PBEsol on HSE06 geometries predicts that the P–F complex (P_Si–F_i) in low quartz (silicon(IV) oxide) (charge +1, spin 1/2, about C1 symmetry, nucleus: P with 4 O at 1.51 to 1.53 Å, part of the defect, 6.15 Å from the atom with the most spin) (remark: HSE06, which gave the structure, may spread the hole too far; the isotropic part lacks core polarization; in a test radical the isotropic part was over 25% off the all-electron value) has a ³¹P isotropic hyperfine interaction a_iso of -0.23 MHz and a dipolar ³¹P hyperfine coupling T (A∥ = A_iso + 2T) of 0.18 MHz.
DD-PBE0 on HSE06 geometries gives the In vacancy in indium monophosphide (charge 0, spin 1/2, about Cs symmetry, nucleus: P with 4 In at 2.55 to 2.59 Å, 2.59 Å from the atom with the most spin) (remark: a lower, rearranged state exists; the state is in doubt; the isotropic part lacks core polarization) a ³¹P isotropic hyperfine interaction a_iso of 152 MHz and a dipolar ³¹P hyperfine coupling T (A∥ = A_iso + 2T) of 17.2 MHz.
r2SCAN on HSE06 geometries gives a native Ga interstitial in gallium monophosphide (charge +2, spin 1/2, about Td symmetry, nucleus: P with 4 Ga at 2.34 to 2.37 Å, 5.96 Å from the atom with the most spin, mean of 12 alike) (remark: the isotropic part lacks core polarization) a ³¹P isotropic hyperfine interaction a_iso of 8.98 MHz and a dipolar ³¹P hyperfine coupling T (A∥ = A_iso + 2T) of 3.04 MHz.
PBEsol on HSE06 geometries predicts that the B–P complex (B_Si–P_Si) in beta-trisilicon tetranitride (charge -1, spin 1/2, about C1 symmetry, nucleus: P with 4 N at 1.67 to 1.79 Å, part of the defect and with the most spin) (remark: this charge is never the stable one; the isotropic part lacks core polarization; in a test radical the isotropic part was over 25% off the all-electron value) has a ³¹P isotropic hyperfine interaction a_iso of 733 MHz and a dipolar ³¹P hyperfine coupling T (A∥ = A_iso + 2T) of 102 MHz.